crystal & space group & case & method & remark & surface energy γ [J/m2] & measured \\
\hline
bcc tantalum(110) surface & - & 4.7 Å thin film & EAM (force field) & - & 1.95 & Ta (bcc, Im-3m): mean surface energy = 2.8 J/m² \\
SiGeC2 & P4/mmm & (110) surface, 8.5 Å film & PW91 & doubtful: it includes the strain energy of another functional's geometry & 0.71 & - \\
HfZrC2(10-10) surface & R-3m, no. 166 & 4.7 Å thin film & DFT-r2SCAN & - & 4.16 & - \\
IrSbS & Pmn21 & (100) surface, 9.6 Å film & DFT (LDA) & - & 1.74 & - \\
Zr2NbN3 & Immm & (010) surface, 9.1 Å film & PET-OMat-S (machine-learned potential) & - & 1.12 & - \\
molybdenum diphosphide (MoP2) & C2/m, no. 12 & (100) surface plane, 3.7 Å thin film & DFT (LDA) & doubtful: it includes the strain energy of another functional's geometry & 1.86 & - \\
BaTiNi2Sb2(11-20) surface & R3m, no. 160 & 6.4 Å thin film & MACE-MPA-0 (machine-learned potential) & - & 0.87 & - \\
NiAuSn2 & P-3m1 & (11-20) surface, 8.4 Å film & PET-OMat-S (machine-learned potential) & - & 0.80 & - \\